DFT results

When LaCu₂P₂ (space group P4/nmm) is calculated with PET-MAD-S 1.6 (machine-learned potential), the min. optical phonon freq. at Γ (imag. as negative) is 53.37 1/cm.